Calculated properties

* Zn interstitial in a-Na$_2$Si$_2$O$_5$, charge +1, mean over cells' lowest sites: r2SCAN (remark: a learned potential made the glass) Bader charge of Zn 0.76 e, total spin magnetic moment 1 μB
* amorphous Ti$_{42}$Si$_8$N$_{50}$ with one Ti atom replaced by Zn, mean over sites: r2SCAN (remark: a learned potential made the glass) Bader charge of Zn 0.98 e, Bader atomic volume of Zn 10.7 Å3, μ(Zn) 0 μB, distance from Zn to its nearest neighbor 1.98 Å
* wurtzite gallium(III) nitride, Li interstitial next to a Zn dopant on a Ga site, charge 0, atom: Zn with 4 N at 1.93 to 2.11 Å and 1 Li at 2.24 Å, part of the defect: r2SCAN ground-state Bader charge of Zn 1.06 e
* hydroxylated wurtzite ZnO(0001) (5.6 bridging OH/nm²), surface Zn atom (bonded to 4 O, and to Cl of the adsorbate; 1.2 Å below the adsorbate-free surface's top heavy atom; one of 2 alike) beside reacted Cl2 (split into Cl (on Zn) and Cl (on O and Zn)), coverage 0.92 per nm²: r2SCAN on r2SCAN+rVV10 geometries (remark: the slab has an unscreened polarization field; other products may be lower) Bader charge on Zn in the ground state 1.30 e, Bader charge of Zn with the core hole (hole charge included) 1.87 e, highest minus lowest initial-state Zn 2p3/2 core-level shift (CLS) among like atoms 0.08 eV